Crystal & System & Functional & Remark & Segregation energy from layer 8 to the first subsurface layer (negative if favourable) [eV] & Segregation energy from the eighth atomic layer to the fourth atomic layer (between the dimer rows) (negative if favourable) [eV] & Segregation energy from the eighth atomic layer to the fourth atomic layer (under a dimer row) (negative if favourable) [eV] & Energy change on moving the substituent from the eighth atomic layer to the sixth (negative if favourable) [eV] \\
\hline
H:3C-SiC(001) (2×1 reconstruction) & neutral P atom on C's site, 1.52 nm² supercell & r²SCAN+rVV10 & this method missed its lab check; a carrier lies partly on the slab's underside & -0.55 & -0.07 & 0.46 & 0.19 \\